We ran SCAN on neutral fluorine at an interstitial site (Fᵢ) in MgO (space group Fm3̄m) (O-rich limit, 32-atom supercell) (remark: doubtful: it includes the strain energy of another functional's geometry) and found that its defect formation enthalpy ΔHf is 1.91 eV.